Calculated properties

compound & space group & case & functional & remark & result \\
\hline
La-Pd-Pb compound LaPdPb & P-62m, #189 & (10-10)-oriented surface, slab thickness = 20.1 Å & r²SCAN & - & theoretical band gap 0.00 eV \\
Fe₂IrCo₂NiGa₂ & P-4m2, #115 & point defect Ge_Ni, 1/4 substitution & PBEsol & - & lattice constant a 4.074 Å; lattice constant c 5.822 Å; mean distance from the doped site to its 12 nearest neighbours 2.653 Å; change in volume per atom 1.734 % \\
Rh-Ni compound Rh₃Ni & I4/mmm, #139 & - & PET-OMat-S (machine-learned potential) & - & lowest optical phonon at the zone centre (negative if imaginary) 167.2 cm⁻¹ \\
YScCS & R3m, #160 & point defect Si_C, 1/13 substitution & r²SCAN & - & lattice constant a 3.619 Å; lattice constant c 18.47 Å; mean distance from the doped site to its 6 nearest neighbours 2.642 Å; change in volume per atom 1.931 % \\
ordered LaP₀.₈As₀.₂(100) surface & Immm, #71 & slab thickness = 8.5 Å & HISS+SOC & doubtful: this k-mesh is coarse for a metal & ionization potential 3.77 eV \\
CdZnPb₂As₄ (cadmium zinc lead arsenide) & I-4, #82 & - & HSE06 & doubtful: it includes the strain energy of another functional's geometry & formation energy -0.07 eV/atom \\
Pd₃CuO₆ (palladium copper oxide) & R3, #146 & neutral point defect Hᵢ, 40-atom supercell, elemental reference states & PBEsol & - & formation energy -0.30 eV \\
MnRuCoSi (manganese ruthenium cobalt silicide) & F-43m, #216 & (110)-oriented surface, slab thickness = 4.0 Å & PBEsol & - & surface energy 2.43 J/m2 \\
Y₂Sc₂GaN₅ (yttrium scandium gallium nitride) & R-3m, #166 & point defect Pb_Sc, 1/6 substitution & r²SCAN+rVV10 & - & substitution energy 7.03 eV \\
YPo(001) surface & Fm-3m, #225 & slab thickness = 6.2 Å & HISS & doubtful: it includes the strain energy of another functional's geometry & surface energy 0.13 J/m2 \\
ZrGeO₄ (zirconium germanate) & P2₁/c, #14 & (010)-oriented surface, slab thickness = 9.3 Å & WC & - & electron affinity 4.67 eV \\
Ca₂IrNi₄Sb₃ (calcium iridium nickel antimonide) & C222, #21 & point defect Ge_Sb (4-fold site), 1/9 substitution & r²SCAN+SOC & doubtful: it includes the strain energy of another functional's geometry & substitution energy 0.01 eV \\
KTl₂AgH₄ (potassium thallium silver hydride) & Imm2, #44 & - & HSE06 & - & formation energy 0.16 eV/atom \\
PbCd₂Te₃ (lead cadmium telluride) & P1, #1 & neutral point defect Pb_Cd (site 1 of 4), 36 atoms per supercell & r²SCAN & - & mean outward shift of the defect site's first shell of neighbours 0.246 Å; largest shift of a host atom 0.265 Å \\
Ga₄Al₂PAs₅ & R3, #146 & point defect Bi_As (site 2 of 3), 1/20 substitution & r²SCAN & - & substitution energy 1.40 eV \\
MgCu₂SiSe₄ & Pmn2₁, #31 & point defect B_Si, 1/4 substitution & HSE06 & - & substitution energy 1.93 eV \\
Mo-Pt-Pd compound MoPt₃Pd₃ & - & (0001) film, about 9 Å thick, orientation given in the ordered crystal's axes, with nickel in place of the outermost palladium & r²SCAN & - & work function 5.18 eV \\
Sr-Ca-Au-Ag compound SrCaAu₃Ag & C2, #5 & - & PBEsol & - & formation energy -0.57 eV/atom \\
Sc-Pt-Ag compound ScPtAg & P4/nmm, #129 & neutral point defect V_Sc, 24 atoms per supercell & HSE06 & - & density of states within about 0.4 eV of the Fermi level 0.391 states/eV per atom \\
Sr-Y-Al compound SrY₂Al₉ & R-3m, #166 & point defect Ba_Sr, 1/4 substitution & r²SCAN+SOC & - & substitution energy 0.11 eV \\
VW₃Cr₂B₄ (vanadium tungsten chromium boride) & C2, #5 & - & HSE12s & - & density of states within about 0.4 eV of the Fermi level 0.306 states/eV per atom \\
Ti-Pd compound Ti₃Pd₇ & C2/m, #12 & (100)-oriented surface, slab thickness = 13.7 Å & PBEsol & - & work function 3.65 eV \\
Ru-Co-Cu-Al compound Ru₂CoCuAl₂ & P4/mmm, #123 & - & PBEsol & - & density of states within about 0.2 eV of the Fermi level 1.075 states/eV per atom; shear modulus (Hill average) 104.1 GPa; Young's modulus (Hill average) 269.3 GPa; elastic constant C11 292.9 GPa; elastic constant C12 171.8 GPa; elastic constant C13 181.1 GPa \\
MnCo5Al4 & P4/mmm & neutral Al vacancy (site 1 of 2), 40-atom cell, from the pure elements & vdW-DF2 & doubtful: it includes the strain energy of another functional's geometry & formation energy 2.62 eV \\